{"formula": "fluorite-type O2Si", "sg": "Fm-3m, no. 225", "xc": "MACE-MPA-0+D3(BJ) (machine-learned potential)", "energy per atom referenced to the P1 structure [meV/atom]": 986.5}